DFT results

formula & symmetry & system & theory & result \\
\hline
CdGeO3 ilmenite & R-3 & - & optB86b-vdW & calculated least direct gap 1.77 eV \\
Zr2IrZn & P21/m & - & r²SCAN & volume 18.7 Å³ per atom \\
Mn6Fe7 & R-3m & (0001) face & RPBE & adsorption energy of O by RPBE -0.938 eV \\
Na2O2 & Immm & - & HSE06 & net moment 0.00 μB per atom \\
NiCo3Sb3S5 & R3 & - & r²SCAN & shear modulus 56 GPa; Young's modulus 142 GPa \\
olivine-type Mg2SnSe4 & - & - & r²SCAN & net moment 0.00 μB per atom \\
Be8HgCd7Ge16P32 & I-4 & - & r²SCANh & energy of formation -0.21 eV per atom \\
LiHf3N4 & I4/mmm & (001) face, sites: 1 & RPA, on RPBE's structures & adsorption energy of H in the RPA -0.20 eV \\